Calculated properties

When C₂H₄ on CH-precovered Ru(0001) (9.8 CH/nm²) (supercell area of 1.02 nm²) is calculated with rev-vdW-DF2, the closest C(ads)–Ru(surf) contact is 2.19 angstrom, the closest H(ads)–Ru(surf) contact is 2.00 angstrom, the maximum C-H bond length within the adsorbate is 1.14 angstrom and the C-C bond length of the adsorbed species is 1.43 angstrom.